Formula & Symmetry & System & Theory & Remark & Result \\
\hline
B1 LaAs & - & biaxially strained by -2.4% in the (001) plane & GGA-PBEsol & doubtful & average DOS within approximately ±0.2 eV of the Fermi level 0.118 states/eV per atom \\
NiPdSi$_2$ & P2$_1$, #4 & -2.25% uniaxial strain parallel to [001] & TPSS & - & average DOS within approximately ±0.2 eV of the Fermi level 0.313 states/eV per atom \\
Hg$_2$SSe & R$\bar{3}$m, #166 & - & GGA-PBE & - & average DOS within approximately ±0.2 eV of the Fermi level 0.510 states/eV per atom; average electron speed at the Fermi level 4.975 10⁵ m/s \\
Ni$_2$HfSi$_2$ & I4/mmm, #139 & +2% uniaxial strain parallel to [001] & r²SCAN & - & average DOS within approximately ±0.2 eV of the Fermi level 0.526 states/eV per atom \\
MnCrAl2 & Fm-3m & - & LDA & - & average DOS within approximately ±0.2 eV of the Fermi level 0.715 states/eV per atom; average electron speed at the Fermi level 3.203 10⁵ m/s; spin polarisation in the vicinity of the Fermi level -47.25 %; Hill-averaged shear modulus G$_H$ 76.30 GPa; VRH Young's modulus 198.7 GPa; elastic modulus C$_{11}$ 215.2 GPa \\
Zn2Ge & Fd-3m & - & GGA-PBEsol & - & average DOS within approximately ±0.2 eV of the Fermi level 0.316 states/eV per atom \\
LaCa$_2$CP & P4mm, #99 & biaxially strained by +0.75% in the (001) plane & rev-vdW-DF2 & - & average DOS within approximately ±0.2 eV of the Fermi level 0.095 states/eV per atom \\
NbTiSr$_2$O$_6$ & P4/mmm, #123 & biaxially strained by -3% in the (001) plane & GGA-PBE & - & average DOS within approximately ±0.2 eV of the Fermi level 0.194 states/eV per atom; E$_{strained}$ − E$_{unstrained}$ 30.12 meV atom⁻¹; mean in-plane stress σ$_∥$ (positive = tensile) -13.17 GPa \\
InGeSbTe4 & I-4m2 & at 8 GPa & r²SCAN & - & average DOS within approximately ±0.2 eV of the Fermi level 0.304 states/eV per atom \\
Ni$_2$GeSi & Pmn2$_1$, #31 & biaxially strained by -1% in the (010) plane & vdW-DF-C09 & - & average DOS within approximately ±0.2 eV of the Fermi level 0.300 states/eV per atom; E$_{strained}$ − E$_{unstrained}$ 1.528 meV atom⁻¹; mean in-plane stress σ$_∥$ (positive = tensile) -1.893 GPa \\
MnCoNi & P3m1 & -3% biaxial strain in the (0001) plane & LDA & - & average DOS within approximately ±0.2 eV of the Fermi level 1.612 states/eV per atom; average electron speed at the Fermi level 2.683 10⁵ m/s; largest local magnetic moment (spin contribution) 0.000 μ_B \\
ZrNb & P21/m & - & r²SCAN & - & average DOS within approximately ±0.2 eV of the Fermi level 1.334 states/eV per atom; average electron speed at the Fermi level 3.343 10⁵ m/s \\